Simulation summary

formula  case  method  remark  segregation energy relative to a substitutional site in bulk Ru (negative = favorable segregation) [eV]
Cr at a Σ = 13 (31-40)[0001] symmetric tilt GB in hexagonal close-packed Ru  Ru substitutional site, 0.6 Å off the boundary plane, 1 solute/0.83 nm²  r2SCAN  this method missed its lab check  -0.34